Calculated properties

Task: estimate the r2SCAN+rVV10 on rev-vdW-DF2 geometries result for an ordered monolayer of the sulfonic acid C10H5F17O3S (R-SO3H → RSO3* + H*, R = 1H,1H,2H,2H-perfluorodecyl, H* on a surface anion) on bare hexagonal La2O3(0001) (2.49 molecules per nm², 1 per cell) (remark: not checked against measurements; includes a rearrangement of the surface).
Answer: reaction energy per molecule (from the uncoated surface and the gas, negative if favourable) -3.67 eV

Q: What does r2SCAN+rVV10 on rev-vdW-DF2 geometries give for an ordered monolayer of the carboxylic acid C11H5F17O2 (R-COOH → RCOO* + H*, R = 1H,1H,2H,2H-perfluorodecyl, H* on a surface anion) on bare tetragonal SrTiO3(001), SrO-ended (Γ = 1.65 molecules nm⁻², 1/cell) (remark: not checked against measurements)?
A: The reaction energy per molecule (from the uncoated surface and the gas, negative if favourable) is -3.53 eV.

Q: What does rev-vdW-DF2 give for an ordered monolayer of the silanetriol C6H8O3Si (O-H* + R-Si(OH)3 → O-Si(OH)2R* + H2O, R = phenyl) on hydroxylated rutile SnO2(110), with 4.7 terminal OH and 4.7 bridging OH per nm² (Γ = 3.11 molecules nm⁻², 2/cell) (remark: not checked against measurements; sensitive to the slab's thickness; the silanes aren't cross-linked; includes a rearrangement of the surface)?
A: The reaction energy per molecule (from the uncoated surface and the gas, negative if favourable) is -0.72 eV and the reaction energy per area (from the uncoated surface and the gas, negative if favourable) is -2.2 eV/nm².

Q: What does r2SCAN+rVV10 on rev-vdW-DF2 geometries give for an ordered monolayer of the carboxylic acid C7HF5O2 (R-COOH → RCOO* + H*, R = pentafluorophenyl, H* on a surface anion) on unfunctionalized AlN(10$\bar{1}$0) (Γ = 2.59 molecules nm⁻², 2/cell) (remark: not checked against measurements)?
A: The reaction energy per molecule (from the uncoated surface and the gas, negative if favourable) is -5.22 eV.

Task: estimate the r2SCAN+rVV10 on rev-vdW-DF2 geometries result for an ordered monolayer of the thiol C12H26S (R-SH → RS* + H*, R = dodecyl, H* on a surface anion) on pristine α-Al$_2$O$_3$(1$\bar{1}$02) (Γ = 4.11 molecules nm⁻², 1/cell) (remark: not checked against measurements).
Answer: reaction energy per molecule (from the uncoated surface and the gas, negative if favourable) -2.57 eV

Q: What does optB88-vdW on rev-vdW-DF2 geometries give for an ordered monolayer of the phosphonic acid C18H39O3P (R-PO(OH)2 → RPO3H* + ½ H2, R = octadecyl) on bare Ru(0001) surface (Γ = 3.17 molecules nm⁻², 1/cell) (remark: not checked against measurements)?
A: The reaction energy per molecule (from the uncoated surface and the gas, negative if favourable) is -4.06 eV.

Task: estimate the r2SCAN+rVV10 on rev-vdW-DF2 geometries result for an ordered monolayer of the thiol C18H38S (R-SH → RS* + ½ H2, R = octadecyl) on bare Al(111) surface (Γ = 4.15 molecules nm⁻², 2/cell) (remark: not checked against measurements; a thicker slab binds a little more weakly).
Answer: reaction energy per molecule (from the uncoated surface and the gas, negative if favourable) -2.55 eV

Q: What does optB88-vdW on rev-vdW-DF2 geometries give for an ordered monolayer of the phosphonic acid C12H24F3O3P (R-PO(OH)2 → RPO3H* + ½ H2, R = 12,12,12-trifluorododecyl) on bare Ta(110) (3.72 molecules per nm², 2 per cell) (remark: not checked against measurements)?
A: The reaction energy per molecule (from the uncoated surface and the gas, negative if favourable) is -4.58 eV.